tetragonal La2NiAl7 (I4_1md) by DFT (r2SCAN) → width of hyperbolic range 0.00 eV, mean interband ε2 from 800 to 2500 nm 46